compound	case	functional	remark	result
clean Ni(111) single-crystal surface	ordered monolayer of the sulfonic acid C8H18O3S (R-SO3H → RSO3* + ½ H2, R = octyl), 4.81 molecules per nm², 1 per cell	rev-vdW-DF2	this kind of calculation missed its lab check; such changes were mostly too negative	change in work function on coating -0.65 eV
clean TiC(100)	ordered monolayer of the thiol C18H38S (R-SH → RS* + ½ H2, R = octadecyl), 3.57 molecules per nm², 1 per cell	r²SCAN+rVV10 on rev-vdW-DF2 geometries	this kind of calculation missed its lab check; such changes were mostly too negative	change in work function on coating -1.88 eV
clean Co(0001) single-crystal surface	ordered monolayer of the phosphonic acid C18H39O3P (R-PO(OH)2 → RPO3* + H2, R = octadecyl), 3.17 molecules per nm², 1 per cell	rev-vdW-DF2	this kind of calculation missed its lab check; such changes were mostly too negative	change in work function on coating -1.44 eV
bare RuO2(110)	ordered monolayer of the alcohol C8H18O (R-OH → RO* + H*, R = octyl, H* on a surface anion), 5.1 molecules per nm², 2 per cell	r²SCAN+rVV10 on rev-vdW-DF2 geometries	this kind of calculation missed its lab check; r2SCAN+rVV10's magnetism here may be an artefact; such changes were mostly too negative; protons moved, so the layer isn't quite the equation's product; without spin, though the layer may be magnetic	change in work function on coating -1.29 eV
bare m-HfO2(-111) surface	ordered monolayer of the carboxylic acid C7H5F9O2 (R-COOH → RCOO* + H*, R = 1H,1H,2H,2H-perfluorohexyl, H* on a surface anion), 3.44 molecules per nm², 3 per cell	r²SCAN+rVV10 on rev-vdW-DF2 geometries	this kind of calculation missed its lab check; such changes were mostly too negative	change in work function on coating (the step in the vacuum level, with no band bending) -0.75 eV
clean W(110) single-crystal surface	ordered monolayer of the carboxylic acid C8H8O2 (R-COOH → RCOO* + ½ H2, R = benzyl), 3.54 molecules per nm², 1 per cell	optB88-vdW on rev-vdW-DF2 geometries	this kind of calculation missed its lab check; such changes were mostly too negative; noisy by about 0.05 eV	change in work function on coating -1.70 eV
hydroxylated wurtzite ZnO(0001), with 5.6 bridging OH per nm²	ordered monolayer of the aminosilane C8H21NSi (O-H* + R-SiMe2(NMe2) → O-SiMe2R* + HNMe2, R = butyl), 2.22 molecules per nm², 2 per cell	rev-vdW-DF2	this kind of calculation missed its lab check; the polar slab has an unscreened field; such changes were mostly too negative	change in work function on coating (the step in the vacuum level, with no band bending) 0.67 eV
uncovered (110) surface of SnO2 with the rutile structure	ordered monolayer of the phosphonic acid C12H27O3P (R-PO(OH)2 → RPO3H* + H*, R = dodecyl, H* on a surface anion), 3.11 molecules per nm², 2 per cell	optB88-vdW on rev-vdW-DF2 geometries	this kind of calculation missed its lab check; sensitive to the slab's thickness; such changes were mostly too negative; a proton has passed between the heads, so the equation gives their average form	change in work function on coating (the step in the vacuum level, with no band bending) -1.34 eV
clean Al(111) single-crystal surface	ordered monolayer of the carboxylic acid C13H10O2 (R-COOH → RCOO* + ½ H2, R = biphenyl-4-yl), 4.84 molecules per nm², 2 per cell	r²SCAN+rVV10 on rev-vdW-DF2 geometries	this kind of calculation missed its lab check; such changes were mostly too negative; a thicker slab binds a little more weakly	change in work function on coating -1.77 eV
bare Ta(110)	ordered monolayer of the carboxylic acid C3H6O2 (R-COOH → RCOO* + ½ H2, R = ethyl), 3.72 molecules per nm², 2 per cell	rev-vdW-DF2	this kind of calculation missed its lab check; such changes were mostly too negative; a carboxylate has bent over, and binds through its carbon too	change in work function on coating -1.37 eV
bare Ir(111)	ordered monolayer of the alkyne C8H6 (R-C≡CH → RCC* + ½ H2, R = phenyl), 4.49 molecules per nm², 2 per cell	optB88-vdW on rev-vdW-DF2 geometries	this kind of calculation missed its lab check; such changes were mostly too negative; noisy by about 0.05 eV	change in work function on coating -2.43 eV
bare NiAl(110)	ordered monolayer of the amine C4H11N (R-NH2 → RNH2*, R = butyl), 4.33 molecules per nm², 1 per cell	optB88-vdW on rev-vdW-DF2 geometries	this kind of calculation missed its lab check; such changes were mostly too negative; noisy by about 0.05 eV	change in work function on coating -2.88 eV
4H-SiC (0001) bearing a single OH on each uppermost Si atom	ordered monolayer of the silanetriol C10H7F17O3Si (O-H* + R-Si(OH)3 → O-Si(OH)2R* + H2O, R = 1H,1H,2H,2H-perfluorodecyl), 3.05 molecules per nm², 1 per cell	r²SCAN+rVV10 on rev-vdW-DF2 geometries	this kind of calculation missed its lab check; on the hexagonally stacked one of this polytype's two terraces; such changes were mostly too negative; the silanes aren't cross-linked; the uncoated slab has two close forms, which differ in work function; the reference surface relaxed to a lower form	change in work function on coating (the step in the vacuum level, with no band bending) 1.11 eV
clean AlN(10-10)	ordered monolayer of the phosphonic acid C6H7O3P (R-PO(OH)2 → RPO3H* + H*, R = phenyl, H* on a surface anion), 4.32 molecules per nm², 2 per cell	r²SCAN+rVV10 on rev-vdW-DF2 geometries	this kind of calculation missed its lab check; such changes were mostly too negative; protons moved, so the layer isn't quite the equation's product; the molecules pull a cation off the surface, and may etch it	change in work function on coating (the step in the vacuum level, with no band bending) -0.23 eV
clean TiN(100)	ordered monolayer of the phosphonic acid C6H2F5O3P (R-PO(OH)2 → RPO3H* + ½ H2, R = pentafluorophenyl), 2.8 molecules per nm², 1 per cell	BEEF-vdW on rev-vdW-DF2 geometries	this kind of calculation missed its lab check; such changes were mostly too negative	change in work function on coating 1.10 eV
uncovered (110) surface of GeO2 with the rutile structure	ordered monolayer of the thiol C4H10S (R-SH → RS* + H*, R = butyl, H* on a surface anion), 3.74 molecules per nm², 2 per cell	optB88-vdW on rev-vdW-DF2 geometries	this kind of calculation missed its lab check; sensitive to the slab's thickness; such changes were mostly too negative	change in work function on coating (the step in the vacuum level, with no band bending) -1.89 eV
clean Mo(110) single-crystal surface	ordered monolayer of the carboxylic acid C8H8O2 (R-COOH → RCOO* + ½ H2, R = benzyl), 3.58 molecules per nm², 1 per cell	BEEF-vdW on rev-vdW-DF2 geometries	this kind of calculation missed its lab check; such changes were mostly too negative; a carboxylate has bent over, and binds through its carbon too	change in work function on coating -0.58 eV
clean Ru(0001) single-crystal surface	ordered monolayer of the sulfonic acid C6H6O3S (R-SO3H → RSO3* + ½ H2, R = phenyl), 3.97 molecules per nm², 2 per cell	BEEF-vdW on rev-vdW-DF2 geometries	this kind of calculation missed its lab check; such changes were mostly too negative	change in work function on coating -2.68 eV
clean GaN(10-10)	ordered monolayer of the phosphonic acid C11H25O4P (R-PO(OH)2 → RPO3H* + H*, R = 11-hydroxyundecyl, H* on a surface anion), 4.06 molecules per nm², 2 per cell	BEEF-vdW on rev-vdW-DF2 geometries	this kind of calculation missed its lab check; such changes were mostly too negative; protons moved, so the layer isn't quite the equation's product	change in work function on coating (the step in the vacuum level, with no band bending) 1.59 eV
bare Pt(111)	ordered monolayer of the phosphonic acid C6H7O3P (R-PO(OH)2 → RPO3H* + ½ H2, R = phenyl), 4.28 molecules per nm², 2 per cell	optB88-vdW on rev-vdW-DF2 geometries	this kind of calculation missed its lab check; such changes were mostly too negative; noisy by about 0.05 eV	change in work function on coating -2.14 eV
bare hexagonal La2O3(0001)	ordered monolayer of the thiol C4H10S (R-SH → RS* + H*, R = butyl, H* on a surface anion), 2.99 molecules per nm², 2 per cell	r²SCAN+rVV10 on rev-vdW-DF2 geometries	this kind of calculation missed its lab check; such changes were mostly too negative; includes a rearrangement of the surface	change in work function on coating (the step in the vacuum level, with no band bending) -0.39 eV
bare Cu(110)	ordered monolayer of the carboxylic acid C5H10O2 (R-COOH → RCOO* + ½ H2, R = butyl), 4.46 molecules per nm², 2 per cell	rev-vdW-DF2	this kind of calculation missed its lab check; such changes were mostly too negative; a thicker slab binds a little more weakly	change in work function on coating -0.35 eV
clean Ag(111) single-crystal surface	ordered monolayer of the alcohol C10H5F17O (R-OH → RO* + ½ H2, R = 1H,1H,2H,2H-perfluorodecyl), 3.47 molecules per nm², 1 per cell	r²SCAN+rVV10 on rev-vdW-DF2 geometries	this kind of calculation missed its lab check; such changes were mostly too negative	change in work function on coating 1.34 eV